Al4Cu9Sr in No. 140 by r²SCAN => hyperbolic bandwidth 0.00 eV, absorptive part ε2 of the interband dielectric function averaged from 800 to 2500 nm 49
langasite-type TaGa3Sr3Si2O14 by GW (G0W0 from r2SCAN) => calculated lowest direct bandgap 6.75 eV, QP renormalization factor Z_VBM 0.78, quasiparticle weight at the conduction band minimum 0.84, calculated E_gap with SO coupling 6.68 eV, calculated lowest direct energy gap with spin–orbit effects 6.74 eV